Compound; System; Method; Remark; Harmonic vibrational frequency [cm-1]
α-cristobalite SiO2(101) with 4.9 single silanols per nm²; "band of the Hf-Cl stretch of Cl bonded to Hf (mixed with the bend of OH bonded to C and Hf; one mode per cell) at the reacting site after the step O-HfCl3* + glycol → O-HfCl2(OCH2CH2OH)* + HCl (earlier: HfCl4 binds at O-H and loses Cl as HCl), 1.6 nm² cell"; r²SCAN+rVV10; "such values missed their lab check in r2SCAN+rVV10; the product may have lower forms; less sure, as it couples to atoms that were held"; 358